{"formula": "MgHgZnS3", "sg": "Imm2", "case": "(010) surface, 6.0 Å film", "xc": "r²SCAN", "specific surface energy [J/m2]": 0.5}
{"formula": "SrCa2Mg9", "sg": "R-3m", "xc": "GGA-PBEsol", "density of states N(E) averaged over approximately E_F ± 0.4 eV [states/eV per atom]": 0.621}
{"formula": "orthorhombic CuLuSrSe₃", "sg": "Cmcm, no. 63", "case": "point defect Zr_Lu, 1-in-6 replacement", "xc": "vdW-DF2", "theoretical widest DOS gap near the Fermi level E_F [eV]": 0.715, "theoretical gap between the highest occupied and lowest unoccupied levels [eV]": 0.000}
{"formula": "ZrTiAs2", "sg": "P63mc", "case": "(11-20) surface, 7.4 Å film", "xc": "r²SCAN", "density of states N(E) averaged over approximately E_F ± 0.2 eV [states/eV per atom]": 0.670}
{"formula": "SrLa4Pt4", "case": "(100) film, about 10 Å thick (on the ordered crystal's own axes), with Y for the outermost La", "xc": "HSE", "WF [eV]": 3.1}
{"formula": "monoclinic AlCuCo(100) surface", "sg": "P2₁/m, no. 11", "case": "15.4 Å thick film", "xc": "DFT-LDA", "remark": "doubtful: it includes the strain energy of another functional's geometry", "specific surface energy [J/m2]": 2.3}
{"formula": "trigonal Sb₄Te₃SeBr₄", "sg": "P3m1, no. 156", "xc": "r2SCAN+D3(BJ)", "orientationally averaged effective hole mass (harmonic average) [m0]": 0.970, "Hill shear modulus [GPa]": 13.24, "Young's modulus (Voigt–Reuss–Hill average) [GPa]": 33.31, "C11 [GPa]": 58.45, "C12 [GPa]": 16.56, "C13 [GPa]": 11.59}
{"formula": "V2Ni8AlGa", "sg": "P-1", "xc": "r²SCAN", "density ρ [g/cm^3]": 8.241, "mean nearest-neighbour (NN) spacing [Å]": 2.461, "length of lattice vector a [Å]": 4.406, "lattice parameter b [Å]": 5.158, "unit cell dimension c [Å]": 6.503, "average distance from Al to its 12 nearest neighbors [Å]": 2.514}
{"formula": "RhPtLaGe₂", "case": "thin film exposing the (100) face, thickness t ≈ 8 Å (ordered-cell indices), Ir substitution at the outermost Pt sites", "xc": "GGA-PBEsol", "mean nearest-neighbour (NN) spacing [Å]": 2.574, "distance between the outermost atomic planes [Å]": 6.910, "nearest-neighbor distance between a substituted site and the rest of the film [Å]": 2.455}
{"formula": "CuGaGe", "sg": "F-43m", "case": "Cd substituting for Ga, 1 in 8", "xc": "HISS", "density of states N(E) averaged over approximately E_F ± 0.4 eV [states/eV per atom]": 0.285}
{"formula": "CuCoS2", "case": "(11-20) film, about 12 Å thick (on the ordered crystal's own axes)", "xc": "r²SCAN", "ionization potential (IP) [eV]": 5.6}
{"formula": "rhombohedral Al₂Mo₄WTa(112̄0) surface", "sg": "R3̄m, no. 166", "case": "4.4 Å thick film", "xc": "GGA-PBEsol", "density of states N(E) averaged over approximately E_F ± 0.2 eV [states/eV per atom]": 0.753}
{"formula": "tetragonal ordered Cd₀.₅Zn₀.₅O", "sg": "I4̄2d, no. 122", "case": "point defect Cu_Zn, 1-in-8 replacement", "xc": "HSE", "theoretical widest DOS gap near the Fermi level E_F [eV]": 1.257, "theoretical gap between the highest occupied and lowest unoccupied levels [eV]": 1.257, "total magnetic moment per cell [Bohr magnetons]": 1, "maximum atom-resolved spin moment [Bohr magnetons]": 0.786}
{"formula": "MgYNi2Ga2", "sg": "P-3m1", "xc": "GGA-PBEsol", "formation energy per atom [eV per atom]": -0.5}
{"formula": "Ti2PtNiCu2Al2", "sg": "P-4m2", "xc": "HSE", "density of states N(E) averaged over approximately E_F ± 0.4 eV [states/eV per atom]": 0.323}
{"formula": "Pt6AuCu5", "sg": "Immm", "case": "neutral Pt-on-Cu antisite (site 2 of 3), 36-atom cell, from the pure elements", "xc": "BEEF-vdW", "remark": "doubtful: it includes the strain energy of another functional's geometry", "E_form [eV]": 0.5}
{"formula": "tetragonal CrTiN(100) surface", "sg": "P4/nmm, no. 129", "case": "4.4 Å thick film", "xc": "HSE", "remark": "doubtful: this k-mesh is coarse for a metal", "WF [eV]": 3.5}
{"formula": "orthorhombic MoW₂NbS₈", "sg": "Imm2, no. 44", "case": "point defect Ga_W, 1-in-4 replacement", "xc": "r2SCAN+SOC", "remark": "doubtful: it includes the strain energy of another functional's geometry", "energy of substitution [eV]": 4.3}
{"formula": "trigonal Sn₃S₅Se", "sg": "P31m, no. 157", "xc": "r2SCAN+D3(BJ)-ATM+SOC", "average electron effective mass [m0]": 0.45}
{"formula": "rhombohedral Bi₂CuCs₅", "sg": "R3̄m, no. 166", "xc": "PET-MAD-S 1.6 (machine-learned potential)", "average volume per atom [Å³ per atom]": 46}
{"formula": "tetragonal InIr₂U₂", "sg": "P4/mbm, no. 127", "xc": "r²SCAN", "density of states N(E) averaged over approximately E_F ± 0.4 eV [states/eV per atom]": 1.292, "spin polarisation of the electronic states near the Fermi level [%]": 48.11, "maximum atom-resolved spin moment [Bohr magnetons]": 1.801}
{"formula": "orthorhombic lanthanum monogermanide(100) surface", "sg": "Cmcm, no. 63", "case": "6.8 Å thick film", "xc": "HSE", "density of states N(E) averaged over approximately E_F ± 0.2 eV [states/eV per atom]": 0.701}
{"formula": "tetragonal PdCs₂H₄", "sg": "P4₂/mnm, no. 136", "case": "neutral point defect V_H (site 2 of 2), 28-atom simulation cell", "xc": "HSE", "avg. 1NN radial relaxation around the defect (+ outward, − inward) [Å]": 0.041, "largest atomic shift in the host crystal [Å]": 0.059}
{"formula": "tetragonal AlBiO₃", "sg": "P4mm, no. 99", "case": "point defect Hg_Al, 1-in-8 replacement", "xc": "r2SCAN+D3(BJ)-ATM", "energy of substitution [eV]": 9.3}
{"formula": "tetragonal Ag₂Pd₅La(100) surface", "sg": "I4/mmm, no. 139", "case": "10.4 Å thick film", "xc": "HSE", "remark": "doubtful: it includes the strain energy of another functional's geometry", "specific surface energy [J/m2]": 1.2}
{"formula": "trigonal niobium digermanide", "sg": "P3₂12, no. 153", "xc": "r2SCAN+rVV10", "density of states N(E) averaged over approximately E_F ± 0.4 eV [states/eV per atom]": 0.331}
{"formula": "MgZnSe2", "sg": "Cm", "xc": "HSE", "average volume per atom [Å³ per atom]": 25}
{"formula": "monoclinic ordered Sn₀.₇₅Ge₀.₂₅S₁.₅Se₀.₂₅Te₀.₂₅", "sg": "Cm, no. 8", "xc": "PET-OMat-S (machine-learned potential)", "average volume per atom [Å³ per atom]": 25}
{"formula": "monoclinic Fe₂S₃N", "sg": "Pm, no. 6", "xc": "MACE-MPA-0 (machine-learned potential)", "shear sound speed (polycrystalline) [km/s]": 4.329, "Debye characteristic temperature from elastic data [K]": 624.7}
{"formula": "monoclinic RuLi₅O₄", "sg": "C2/m, no. 12", "xc": "HSE03", "magnetic moment [μB/atom]": 0.3}
{"formula": "Co₃Fe₂", "case": "thin film exposing the (0001) face, ≈10-Å-thick layer, film plane {111} in the underlying cubic frame, outermost Fe exchanged for Ru", "xc": "GGA-PBEsol", "magnetic moment [μB/atom]": 0.7}
{"formula": "orthorhombic GaAgPt₂", "sg": "Fmmm, no. 69", "xc": "SG4", "density of states N(E) averaged over approximately E_F ± 0.4 eV [states/eV per atom]": 0.273}